Calculated properties

## monoclinic Mg2Ac2Ge2IBr (P2/m)
B3PW91 results
remark: doubtful: it includes the strain energy of another functional's geometry
energy of mixing ΔE_mix (reference states: MgAcGeBr and MgAcGeI, both in space group R-3m): -0.018 meV/atom

## (010)-oriented orthorhombic InGa2Sb3 surface (Cmc21), 11.4 Å film
HISS results
valence band maximum below the vacuum level: 5.00 eV